Rb3SmHo2Te6 (C2/m); r²SCAN+rVV10; E_form: -1.65 eV atom⁻¹
Mg5Au3 (I4/mcm); DFT (r2SCAN); optical dielectric constant (real part, 633 nm): -24; imaginary part of the dielectric constant at a wavelength of 633 nm: 12
Ti3Co2 (P4/mmm); DFT (r2SCAN); average volume per atom: 14.1 Å³/atom
BaLaSn2 (Cmcm); DFT (r2SCAN); average partial charge on barium by Bader partitioning: 1.11 e; average partial charge on lanthanum by Bader partitioning: 1.25 e; average partial charge on tin by Bader partitioning: -1.18 e
Ti8MoSb2 (Immm); DFT (r2SCAN); total DOS at the Fermi energy calculated with SOC: 0.63 per eV per atom
Ag6GaSb (P4/mmm); DFT (r2SCAN); average partial charge on silver by Bader partitioning: -0.04 e; average partial charge on gallium by Bader partitioning: 0.27 e; average partial charge on antimony by Bader partitioning: -0.05 e
PbNi2GeO6 (R3); r²SCAN+U; average QTAIM atomic volume of Pb: 13.8 Å^3; average QTAIM atomic volume of Ni: 8.8 Å^3; average QTAIM atomic volume of Ge: 6.6 Å^3; average QTAIM atomic volume of O: 11.5 Å^3
Sc6GeAs5 (C2/m); DFT (r2SCAN); ε2^inter(0.5 eV): 30; ε2^inter(0.75 eV): 24; ε2^inter(1 eV): 15; ε2^inter(1.25 eV): 13; ε2^inter(1.5 eV): 12; ε2^inter(2 eV): 11
Sr4Pt3Si (Pmm2); DFT (r2SCAN); unscreened plasma energy of the conduction electrons: 3.01 eV; minimum unscreened ħω_p over polarizations: 1.33 eV; lowest plasmon energy: 7.43 eV; solar absorptance of an opaque sample: 54 %; luminous transmittance of a 10 nm thick film: 39 %; width of the hyperbolic region: 0.13 eV
Al6C3N2 (R-3m); DFT (r2SCAN); orbital-resolved DOS at EF for Al 3p (eV⁻¹ per Al atom): 0.016; orbital-resolved DOS at EF for C 2p (eV⁻¹ per C atom): 0.12; orbital-resolved DOS at EF for N 2p (eV⁻¹ per N atom): 0.005
BaSn6Bi2 (C2/m); r²SCAN+rVV10; L* value: 85; CIE a*: 0.00; CIELAB yellow-blue coordinate b*: 0.00; C* (CIELAB color): 0.00
SrV2TeO8 (C2/m); DFT (r2SCAN); b-axis electron effective mass: 0.71 m₀; effective mass mn* for electrons 2° away from the a axis: 1.2 m₀; electron effective mass at 2° from c*: 5.3 m₀
CuNi2SeS2 (Cmc21); DFT (r2SCAN); unsigned quadrupole coupling constant (QCC) of S: 4.27 MHz; frequency of the uppermost S NQR line: 2.18 MHz
NiIrVS4 (Imma); DFT (r2SCAN); unsigned quadrupole coupling constant (QCC) of V: 3.77 MHz; frequency of the uppermost V NQR line: 0.721 MHz
Ca2Ni3AlP4 (P-4m2); DFT (r2SCAN); average QTAIM atomic volume of Ca: 12.3 Å^3; average QTAIM atomic volume of Ni: 12.9 Å^3; average QTAIM atomic volume of Al: 5.9 Å^3; average QTAIM atomic volume of P: 20.2 Å^3
Sc3As2P (P-3m1); DFT (r2SCAN); L* value: 71; CIE a*: -1; CIELAB yellow-blue coordinate b*: 2; C* (CIELAB color): 2